An interstitial silver atom in Be1 Cd1 In8 Pb1 Se20 Zn4 (I-4) was studied in r²SCAN+rVV10, where its binding energy Eb of one inserted Ag atom equals 0.08 eV, its lattice volume expansion due to a single silver interstitial equals 33.6 Å³ and its net cell magnetic moment change ΔM for one added Ag atom equals 0.99 Bohr magnetons.
Within the study of a molecule's splitting in DFT (r²SCAN, on a path from the gas that only a learned potential relaxed), the (02-21) surface of In9Sn7OTe15 (R3m) (remark: on the In4Sn4Te7 side of (02−21)) is found to have a dissociative adsorption barrier of gas-phase H2O (r2SCAN) of 0.00 eV.